Formula & Case & Functional & Remark & Segregation energy from the same sort of site in bulk NiAl (negative if bound) (most stable site) [eV] \\
\hline
Sn on the Al site at the Σ3 (112)[1$\bar{1}$0] symmetric tilt grain boundary of CsCl-type NiAl & areal solute density 1.24 atoms/nm² & DFT-PBEsol & not checked against measurements & -0.31 \\